| Formula | Symmetry | System | Theory | Result | experiment |
|---|---|---|---|---|---|
| YGaN2 | P-4m2, tetragonal | (001) biaxial strain, ε = -3% | PBE | volume 14.6 Å³/atom | - |
| TiVSi2 | P4/mmm | - | PBEsol | crystallographic density Dx 4.289 g/cm3; avg. NN distance rNN 2.463 Å; cell length a 3.490 Å; length of lattice vector c 4.927 Å; average distance from the Si site to its 6 nearest neighbors 2.466 Å | - |
| AlSb | F-43m | -1.5% uniaxial strain along [001] | PBEsol | crystallographic density Dx 4.257 g/cm3; avg. NN distance rNN 2.661 Å; distance from aluminum to the closest atom in its first coordination shell 2.661 Å; longest center-to-vertex distance in the Al coordination polyhedron 2.661 Å; ⟨ε⊥⟩ 0.509 % | unstrained AlSb (cubic, F-43m): density 4.26 g/cm³ (298 K) |
| SnSi2 | P3m1, trigonal | - | PBEsol | cell length a 4.106 Å; length of lattice vector c 10.08 Å; crystallographic density Dx 3.947 g/cm3; avg. NN distance rNN 2.467 Å | - |